DFT results

VW2Si6(001) surface (space group #21) (12.9 Å thick film) was studied in r²SCAN, where its WF equals 4.31 eV.
Within r²SCAN+D3(BJ), Sr2Cu(101) surface (space group #139) (11.0 Å thick film) is found to have a WF of 2.60 eV.
Within GGA-PBEsol, RhCo(110) surface (space group #141) (5.1 Å thick film) is found to have a WF of 4.67 eV.
A (0001) thin film of Ti2VMo2 (thickness: approx. 14 Å, indexing: ordered cell, substitution: Hf for outermost Ti) was studied in rMS-RPBEl, where its WF equals 2.90 eV.
YScNi2Zn(100) surface (space group #44) (10.3 Å thick film) was studied in HSE, where its WF equals 3.55 eV.
Within TM, a (100) thin film of NbIr2Cu (thickness ≈ 8 Å, indexed as {110} in the underlying tetragonal cell) is found to have a WF of 4.65 eV.
Within r²SCAN, Mg4Rh2SnGe(11-20) surface (space group #187) (11.0 Å thick film) is found to have a WF of 4.22 eV.
The (100) surface of NaOsO3 (space group Pnma) (10.7 Å film) was studied in vdW-DF-cx, where its WF equals 5.00 eV.
Within GGA-PBEsol, a (10-11) thin film of Ir3Sn4 (approximately 7 Å thick, with Ge on the outermost Sn sites) is found to have a WF of 4.77 eV.
Within HISS, CaAl4(100) surface (space group #139) (8.6 Å thick film) is found to have a WF of 3.95 eV.
Within r²SCAN+D3(BJ), CsCO3(11-20) surface (space group #167) (5.9 Å thick film) is found to have a WF of 5.70 eV.
Ni2In2Bi(11-20) surface (space group #156) (8.8 Å thick film) was studied in HSE, where its WF equals 4.10 eV.